monoclinic HfO2, Mn_{i} migration, path: the lowest for long-range travel along one line, charge +2 by r2SCAN meta-GGA (remark: a change of spin could lower the barrier; the supercell may bias an open shell's anisotropy; not checked against measurements) → rate of change of the diffusion barrier with equibiaxial tensile strain in the (001) plane 14 meV/%, strain coefficient of the migration energy under uniaxial tension along [100] -44 meV/%
wurtzite ZnO (space group P63mc), Co migration by the interstitial mechanism, path: the lowest for long-range travel within one plane, charge +2 by r2SCAN meta-GGA (remark: a rival form or path lies close; the supercell may bias an open shell's anisotropy; a doubtful electronic state; not checked against measurements) → rate of change of the diffusion barrier with equibiaxial tensile strain in the (001) plane -12 meV/%, (∂Em/∂ε)_min over orientations, uniaxial stress along [100], tension positive -14 meV/%, max. dE_m/dε over orientations (uniaxial stress ∥ [100], tensile ε > 0) 10 meV/%
α-GaN, Co_{i} migration, path: the lowest for long-range travel within one plane, charge +2 by DFT (PBEsol) (remark: the supercell may bias an open shell's anisotropy; not checked against measurements) → rate of change of the diffusion barrier with equibiaxial tensile strain in the (001) plane 7 meV/%, (∂Em/∂ε)_min over orientations, uniaxial stress along [100], tension positive -16 meV/%, max. dE_m/dε over orientations (uniaxial stress ∥ [100], tensile ε > 0) 38 meV/%
beta-Si3N4 (space group P63/m), Zr migration by the interstitial mechanism, path: the lowest for long-range travel along one line, charge +2 by HSE06 hybrid DFT (remark: the supercell may bias an open shell's anisotropy; not checked against measurements) → rate of change of the diffusion barrier with equibiaxial tensile strain in the (001) plane -41 meV/%, (∂Em/∂ε)_min over orientations, uniaxial stress along [100], tension positive -71 meV/%, max. dE_m/dε over orientations (uniaxial stress ∥ [100], tensile ε > 0) 32 meV/%
sinoite (Si2N2O), Mn_{i} migration, path: the lowest for long-range travel along one line, charge +2 by r2SCAN meta-GGA (remark: the supercell may bias an open shell's anisotropy; not checked against measurements) → rate of change of the diffusion barrier with equibiaxial tensile strain in the (001) plane -115 meV/%, strain coefficient of the migration energy under uniaxial tension along [100] 21 meV/%
argutite (GeO2), Cu_{i} migration, path: the lowest for long-range travel along one line, charge +2 by HSE06 hybrid DFT (remark: the supercell may bias an open shell's anisotropy; not checked against measurements) → rate of change of the diffusion barrier with equibiaxial tensile strain in the (001) plane -30 meV/%, strain coefficient of the migration energy under uniaxial tension along [100] -8 meV/%
4H-SiC, vacancy-mediated B diffusion on the Si sublattice, path: the lowest for long-range travel within one plane, charge -2 by HSE06 hybrid DFT (remark: a rival form or path lies close; the pair may not be bound; the supercell may bias an open shell's anisotropy; not checked against measurements) → rate of change of the diffusion barrier with equibiaxial tensile strain in the (001) plane 63 meV/%, (∂Em/∂ε)_min over orientations, uniaxial stress along [100], tension positive -30 meV/%, max. dE_m/dε over orientations (uniaxial stress ∥ [100], tensile ε > 0) 135 meV/%
ordered Hf0.5Zr0.5O2 (space group Pc), Cu_{i} migration, an ordered alloy, path: the lowest for long-range travel along one line, charge +2 by HSE06 hybrid DFT (remark: a rival form or path lies close; the supercell may bias an open shell's anisotropy; not checked against measurements) → rate of change of the diffusion barrier with equibiaxial tensile strain in the (001) plane -36 meV/%, strain coefficient of the migration energy under uniaxial tension along [100] -18 meV/%